## BH3 adsorbed on the amorphous HfO2 surface carrying 6.7 OH per square nanometre, molecularly adsorbed at 0.84 per nm²
ωB97M-V//r2SCAN+rVV10 results
remark: not checked against measurements; one small patch, and a learned potential made the glass; counts from the monomer, though the vapour can be largely dimers
E_ad (negative values indicate attraction to the surface): -1.84 eV

## O2(ads) on CH2CHCH2-precovered Rh(111) with a CH2CHCH2 areal density of 2.0 × 10^14 cm⁻², cell cross-section 1.01 nm^2
r2SCAN+rVV10//rev-vdW-DF2 results
remark: the same calculation in rev-vdW-DF2 missed its lab check on clean surfaces; the slab's lower magnetic state isn't used
adsorption energy, with more negative values meaning stronger binding: -1.87 eV

## CH2CHCHCO adsorbed on Ir(211)
rev-vdW-DF2 results
remark: this method missed its lab check
adsorption energy, with more negative values meaning stronger binding: -3.54 eV
formation energy w.r.t. CH4(g) + H2O(g) + H2(g): 2.88 eV

## 1,2,4-triazole adsorbed on bare Cu2O(111), coverage 0.81 per nm², intact
ωB97M-V//r2SCAN+rVV10 results
E_ad (negative values indicate attraction to the surface): -2.09 eV

## H2O on an initially clean (100) surface of TiC, molecularly adsorbed at 0.82 per nm²
r2SCAN+rVV10 results
remark: this method missed its lab check
E_ad (negative values indicate attraction to the surface): -0.71 eV

## SiMe4 adsorbed on amorphous SiO2 with 4.1 Si-CH3 per nm², coverage 0.69 per nm², intact
RPBE-D3//r2SCAN+rVV10 results
remark: not checked against measurements; one small patch, and a learned potential made the glass
E_ad (negative values indicate attraction to the surface): -0.44 eV

## Zn(iPr)2 adsorbed on bare Cu(111), molecularly adsorbed at 0.67 per nm²
r2SCAN+rVV10 results
remark: this method missed its lab check; at best metastable, as a reacted form is lower in r2SCAN+rVV10
E_ad (negative values indicate attraction to the surface): -1.48 eV

## EtSH adsorbed on Ge(100)-(2×1), with one H on each dimer atom, molecularly adsorbed at 0.78 per nm²
r2SCAN+rVV10 results
remark: not checked against measurements
E_ad (negative values indicate attraction to the surface): -0.31 eV